kesterite Cu2ZnSnSe4 [I-4], Ir substituting for Sn, 1 in 4 / r2SCAN / lattice parameter a: 5.674 angstrom / c-axis length: 11.24 angstrom / average distance from the dopant site to its 4 nearest neighbors: 2.398 angstrom / relative change in mean atomic volume: -2.085 %
ZrTa4C5 [I4/mmm] / r2SCAN / lattice parameter a: 3.189 angstrom / c-axis length: 22.50 angstrom / mass density: 12.70 g/cc / average nearest-neighbor distance ⟨dNN⟩: 2.226 angstrom / separation of the closest pair of atoms: 2.210 angstrom
Ta3B2 [P4/mbm], substitutional F impurity at the B site (F_B), 1/12 substitution / r2SCAN / lattice parameter a: 6.215 angstrom / c-axis length: 3.296 angstrom / average nearest-neighbor distance at the doped site: 2.138 angstrom / relative change in mean atomic volume: 1.315 %
Ti3GaC [R-3m], substitutional Al impurity at the Ga site (Al_Ga), 1/7 substitution / r2SCAN / lattice parameter a: 5.868 angstrom / c-axis length: 7.185 angstrom / average distance from the dopant site to its 12 nearest neighbors: 2.941 angstrom / relative change in mean atomic volume: 0.216 %
Cr2NiB2 [P4/mbm] / r2SCAN / lattice parameter a: 5.373 angstrom / c-axis length: 2.977 angstrom
MgPb3Sn2S6 [P3m1] / r2SCAN / lattice parameter a: 4.089 angstrom / c-axis length: 20.28 angstrom
La6GeSe5 [C2/m], substitutional P impurity at the Se site (P_Se) (site 3 of 3), 1/15 substitution / r2SCAN / lattice parameter a: 7.525 angstrom / lattice constant b: 13.03 angstrom / c-axis length: 7.522 angstrom / average distance from the dopant site to its 6 nearest neighbors: 2.996 angstrom / relative change in mean atomic volume: -0.136 %
BaInBi4 [F-43m], substitutional Sb impurity at the Bi site (Sb_Bi), 25% Sb-doped / r2SCAN (remark: doubtful: the cells may differ in a second way, such as a distortion that only some of them made, so their differences needn't come from the stated change) / lattice parameter a: 9.396 angstrom / average distance from the dopant site to its 6 nearest neighbors: 3.275 angstrom / relative change in mean atomic volume: -1.940 %